First-principles data

Within r2SCAN meta-GGA, monoclinic ordered Hf0.5Zr2.5N2 [Pm, monoclinic] is found to have an electronic density of states near the Fermi level (within about 0.4 eV) of 0.413 states/eV per atom and a formation energy referenced to the R-3m phases of Hf3N2 and Zr3N2 of -0.226 meV atom⁻¹. Within PBE+D3(BJ), V_{O}× (site 3 of 8) in monoclinic ordered Mg0.125Zn0.875O [Pm, monoclinic] (32 atoms per supercell, pure elements as reference) (remark: doubtful: it includes the strain energy of another functional's geometry) is found to have an E_form of 3.88 eV.